Calculations on CrLu2O6 (No. 121) (+4.5% shear deformation between [110] and [001]) with DFT-r2SCAN yield a low-frequency dielectric constant of 12.5. With HSE06+D3, we obtain for ordered Mo0.25W0.75S3 (No. 75) a density of 4.443 g/cm^3, an average nearest-neighbor distance of 2.133 angstrom, a unit-cell parameter a of 5.741 angstrom, a c-axis length of 11.70 angstrom, an average distance from W to its 5 nearest neighbors of 2.281 angstrom and an average distance from Mo to its 5 nearest neighbors of 2.286 angstrom. Calculations on O6Pb3Sn (No. 148) (-1% [11-20] uniaxial strain) with DFT-r2SCAN (remark: without LO-TO splitting) yield a highest Γ-point phonon frequency of 672 1/cm. With DFT-PBEsol, we obtain for Cu2O4Sr (No. 88) (remark: without LO-TO splitting) a highest Γ-point phonon frequency of 674 1/cm. Calculations on Al4As4SZn (No. 160) (same cell size and shape as ZnGa4As4S) with DFT-HSE06 yield a calculated Eg (direct) of 2.322 eV. With HSE06+D3(BJ), we obtain for Br6Cu2Th (No. 162) a calculated energy band gap of 3.65 eV. Calculations on V2CP MAX phase (P63/mmc) with DFT-PBEsol yield a D(E) averaged from about 0.2 eV below to about 0.2 eV above EF of 0.438 states/eV per atom. With SevenNet-0+D3(BJ) (machine-learned potential), we obtain for Sr4Sb2O (I4mm) (remark: doubtful) a cell volume per atom of 29.7 Å3/atom.